wurtzite AlN with Mg on 37.5% of the cation sites and Mo on 12.5% of the cation sites, stress-free, one quasi-random Al24Mg18Mo6N48 cell by HSE06 (remark: this method missed its lab check; an electronic state is unsure) → calculated bandgap (counting any defect levels) 0.75 eV